Computed values

| compound | space group | system | theory | net spin magnetization integrated over the cell [μB] | maximum atom-resolved spin moment [μB] |
|---|---|---|---|---|---|
| fergusonite lanthanum orthoniobate | C2/c | Cd_Nb center, substitution level 1/4 | DFT (PBEsol) | 3 | 0.548 |